- reaction Ru(acac)3* → Ru(acac)2* + acac* on Ru(0001) precovered with 3.8 NH per nm², 1.59 nm² cell, acac: acetylacetonate: optB88-vdW//rev-vdW-DF2 (remark: the same calculation in rev-vdW-DF2 missed its lab check on clean surfaces' barriers; the barrier may be too high, as the path starts above the reactants' lowest state; DFT didn't follow the whole path; the clean surface's value is doubtful) coverage-induced shift of the transition-state energy from its clean-surface value, both relative to the gas phase 1.18 eV
- reaction Mo((CH3)3CN)2(N(CH3)2)2* → Mo(CH3C(CH2)(CH3)N)((CH3)3CN)(N(CH3)2)2* + H* on Mo(321) precovered with 5.4 Al per nm², 1.67 nm² cell: r2SCAN+rVV10//rev-vdW-DF2 (remark: the same calculation in rev-vdW-DF2 missed its lab check on clean surfaces' barriers; the clean surface was searched harder than the layer) coverage-induced shift of the transition-state energy from its clean-surface value, both relative to the gas phase 2.13 eV
- elementary step C2H2_ad → 2 CH_ad on Rh(111) with an I precoverage of 4.0 × 10¹⁴ atoms/cm², 1.01 nm² cell: rev-vdW-DF2 (remark: this method missed its lab check on clean surfaces' barriers; only an estimate, as no saddle converged; the clean surface's value is doubtful) coverage-induced shift of the transition-state energy from its clean-surface value, both relative to the gas phase 0.44 eV
- the reaction Ir(EtCp)(cod)* → Ir(EtCp)* + cod* on Ir(111) precovered with 7.4 O per nm², 1.61 nm² cell, cod: 1,5-cyclooctadiene: r2SCAN+rVV10//rev-vdW-DF2 (remark: the same calculation in rev-vdW-DF2 missed its lab check on clean surfaces' barriers; DFT didn't follow the whole path; it binds differently on the clean surface; the clean surface's value is doubtful) coverage-induced shift of the transition-state energy from its clean-surface value, both relative to the gas phase 0.34 eV